Simulation summary

Compound; Case; Theory; Energy cost of deforming the surface to its adsorbed geometry [eV]; Energy cost of distorting the adsorbate from its free geometry to its adsorbed geometry [eV]; Interaction energy between the deformed adsorbate and the deformed surface [eV]; ΔEc,nl on adsorption (nonlocal dispersion term) [eV]
SiMe3Cl adsorbed on chlorinated α-Al2O3(0001), with 5.1 terminal Cl and 5.1 bridging OH per nm²; intact molecule, surface coverage 0.73 nm^-2; r2SCAN+rVV10; 0.35; 0.05; -0.77; -0.38